Simulation summary

SbSe (C2/m, No. 12), two-dimensional structure, number of layers: 3; r2SCAN+D3(BJ); cleaving energy: 0.39 J m⁻²
Tl2O2ClBr (Pmm2, No. 25), two-dimensional structure, number of layers: 3; r2SCAN+D3(BJ); cleaving energy: 0.23 J m⁻²
CoTeI (C2/m), sheet, 1 layer; rVV10; cleaving energy: 0.38 J m⁻²
SbAsO3 (P21/c, No. 14), two-dimensional structure, number of layers: 2; r2SCAN+D3(BJ); cleaving energy: 0.39 J m⁻²
Y2GeCl2 (R-3m, No. 166), two-dimensional structure, 1 monolayer; HSE06+D3; cleaving energy: 0.16 J m⁻²
SnTi2NbS8 (C2, No. 5), two-dimensional structure, number of layers: 2; r2SCAN+D3(BJ); cleaving energy: 0.39 J m⁻²
1T-cobalt diselenide, two-dimensional structure, 1 monolayer; r2SCAN+rVV10; cleaving energy: 0.65 J m⁻²
ordered In0.5Ga0.5Te (P-3m1, No. 164), two-dimensional structure, number of layers: 3; r2SCAN+D3(BJ); cleaving energy: 0.25 J m⁻²
Bi3Se4 (R-3m, No. 166), two-dimensional structure, 1 monolayer; DFT (LDA); cleaving energy: 0.28 J m⁻²
Sn4TiSe10 (C2/m, No. 12), two-dimensional structure, 1 monolayer; rVV10; cleaving energy: 0.39 J m⁻²
InSbS3 (C2/m), sheet, 2 layers; HSE06+D3; cleaving energy: 0.21 J m⁻²
Na2ZrCl6 (sodium hexachlorozirconate(IV)) (R-3, No. 148), two-dimensional structure, number of layers: 2; r2SCAN+D3(BJ)-ATM; cleaving energy: 0.15 J m⁻²